* In2Al2PSb3 (space group Pmm2), on the lattice of In2Al2AsSb3: HSE06 theoretical band gap 0.92 eV
* InPbCrF6 (space group P3): r2SCAN+rVV10 energy of formation -2.65 eV per atom
* ZnPSe (space group Pmn21): vdW-DF-cx density of states within about 0.2 eV of the Fermi level 0.372 states/eV per atom, Drude plasma energy (mean over directions) 4.601 eV, resistivity times mean free path, ρλ (mean over directions) 15.96 10⁻¹⁶ Ω m²
* Ba2MgSeO6 (space group Fm-3m): HSE06 bulk modulus 129 GPa
* La2CuSi (space group Pmmm): HSE06 elastic Debye temperature 222.5 K
* Pt2Pd2In (space group Immm): PBEsol density of states within about 0.2 eV of the Fermi level 0.836 states/eV per atom
* Cd2GeSe4 (space group I-4): PET-MAD-S 1.6 (machine-learned potential) shear modulus (Hill average) 16.94 GPa, Young's modulus (Hill average) 43.50 GPa, elastic constant C11 51.30 GPa, elastic constant C12 33.69 GPa, elastic constant C13 23.78 GPa, elastic constant C33 41.92 GPa
* LiAsSe2 (space group R3m): PET-OMAD-S (machine-learned potential) lowest optical phonon at the zone centre (negative if imaginary) 67.54 cm⁻¹
* CsScCdI6 (space group P312): LDA (remark: doubtful) mean electron mass 0.83 electron masses
* Co2GaGe (space group Fm-3m): HSE06 energy of formation -0.08 eV per atom
* Mg2CdZnTe2Se2 (space group Pmm2): PBEsol (remark: without LO-TO splitting) top optical phonon 272 cm⁻¹
* LaAlGa2O6 (space group R-3): HSE06+BSE refractive index at 589 nm with excitons 1.929